Compound	Symmetry	System	Method	Ionization potential (IP) [eV]
rhombohedral Pb4CdSTe4	R-3m, no. 166	(11-20) face, 8.8 Å film	HSE12	5.24